{"formula": "SnAt2", "case": "isolated sheet, double layer, interlayer rotation 180°, At–At eclipsed across the interface", "xc": "sX-LDA", "calculated smallest direct gap [eV]": 2.143}
{"formula": "CoNbTa", "sg": "P4/mbm", "case": "m/n superlattice, m = 1, n = 1", "xc": "r²SCAN+rVV10", "density of states within about 0.4 eV of the Fermi level [states/eV per atom]": 0.894}
{"formula": "TiZrSiGe", "sg": "Pmm2", "case": "m/n superlattice, m = 2, n = 2", "xc": "LDA", "volume [Å³ per atom]": 16}
{"formula": "oP10-chromium tetraboride", "xc": "HSE06", "calculated band gap [eV]": 0.0}
{"formula": "SiGeO4", "sg": "I-4", "case": "1 + 1 superlattice", "xc": "r²SCAN", "mean electron mass [electron masses]": 0.54}
{"formula": "TiTa", "sg": "P4/mmm", "case": "m/n superlattice, m = 3, n = 3", "xc": "r²SCAN", "density of states within about 0.4 eV of the Fermi level [states/eV per atom]": 1.612}
{"formula": "CuNi5Sb2", "sg": "R-3m", "xc": "PBEsol+DMFT", "largest lasting moment of a d shell in the paramagnet [μB]": 0.134, "largest instantaneous moment of a d shell [μB]": 0.980, "mass enhancement of the quasiparticles": 1.388}
{"formula": "BiCsTe2", "sg": "R3m", "xc": "r²SCAN", "calculated band gap [eV]": 1.3}
{"formula": "HfPd", "sg": "P4/nmm", "xc": "HSE06", "volume [Å³ per atom]": 18}
{"formula": "Am2O2BrCl", "sg": "P4mm", "case": "m/n superlattice, m = 1, n = 1", "xc": "PBEsol", "remark": "doubtful", "density of states within about 0.4 eV of the Fermi level [states/eV per atom]": 1.435, "spin polarisation near the Fermi level [%]": 100}
{"formula": "OsCoSn4", "sg": "I422", "xc": "r²SCAN-L", "calculated band gap [eV]": 0.0}
{"formula": "HfFe2Al", "sg": "Fm-3m", "xc": "PBEsol", "energy of formation [eV per atom]": -0.4}
{"formula": "HgCdTe2", "sg": "P4/mmm", "case": "m/n superlattice, m = 3, n = 3", "xc": "HSE06", "density of states within about 0.4 eV of the Fermi level [states/eV per atom]": 0.397}
{"formula": "AgPt2", "sg": "P-3m1", "xc": "HSE06", "bulk modulus [GPa]": 201}
{"formula": "BiSnNiSb", "sg": "Pm", "case": "m/n superlattice, m = 1, n = 1", "xc": "WC", "remark": "doubtful: it includes the strain energy of another functional's geometry", "energy of formation [eV per atom]": 0.2}
{"formula": "ZnSiO3", "sg": "R3c", "experimental value": "ZnSiO3 (amorphous): refractive index = 1.65 (at 589 nm)", "xc": "HSE06", "onset of strong absorption (10 per μm) [eV]": 7.273, "reflectance at 589 nm [%]": 8.599, "refractive index at 589 nm": 1.830, "extinction coefficient at 589 nm": 0.000, "refractive index at 193 nm": 2.087, "extinction coefficient at 193 nm": 0.016}